Calculated properties

formula	space group	case	method	work function Φ [eV]	measured
Li2CuO2	Immm	(010) surface, 7.4 Å film	DFT (PBE)	3.0	-
Ta2Ti(0001)	No. 164	slab thickness = 14.1 Å	DFT (PBEsol)	3.9	-
TiSSe	No. 156	two-dimensional structure, N = 3 layers	DFT (LDA)	5.8	-
Mn3Ir	-	(0001) film, about 8 Å thick	PW91	4.9	-
FeMnTe2	No. 115	two-dimensional structure, 1L	DFT (LDA)	4.5	-
tetragonal tin monophosphide(110)	-	slab thickness = 5.4 Å	DFT (LDA)	4.9	-
TaNb	-	(010) film, about 14 Å thick ({110} on the underlying cubic axes), with V for the outermost Nb	DFT (PBEsol)	4.6	-
platinum digermanide(010)	No. 58	slab thickness = 12.6 Å	DFT (PBE)	4.5	-
beta-Hg	I4/mmm	(110) surface, 13.4 Å film	DFT (PBEsol)	4.5	Hg (solid, R-3m): work function = 4.43 eV (polycrystal, 173 K)
WGeSi(001)	No. 63	slab thickness = 6.9 Å	DFT (LDA)	4.6	-
CV2	-	(10-10) film, about 10 Å thick, with Ta for the outermost V	DFT (PBE)	3.7	-
ReSTe	F-43m	(001) surface, 15.3 Å film	DFT (PBE)	4.7	-